First-principles data

* (101) surface of α-cristobalite SiO2 with 4.9 Q³ silanols per nm², reaction O-GeCl3* + NH3 → O-GeCl2(NH2)* + HCl (co-reactant's ligand exchange; following O-H* + GeCl4 → O-GeCl3* + HCl; the grafted Ge is bonded to one O of the surface), lateral cell size 1.63 nm²: HSE06-D3(BJ)//r2SCAN+rVV10 computed energy gap of the unreacted thin slab including surface states 6.45 eV, highest occupied level of the slab relative to the vacuum level before the reaction -9.11 eV, energy of the slab's lowest unoccupied state relative to the vacuum level before reaction -2.66 eV, computed electronic gap of the thin slab model with its surface states in the TS structure 5.22 eV, computed thin-slab band gap including surface states after the reaction and removal of any gaseous product 6.72 eV, highest occupied level of the slab relative to the vacuum level after the reaction and removal of any gaseous product -8.63 eV